Zr3Ti5Mo (#189) by r²SCAN → V/N 19 Å^3/atom
ScRh3C (111) surface (#221) by r²SCAN → surface energy σ 2.1 J m-2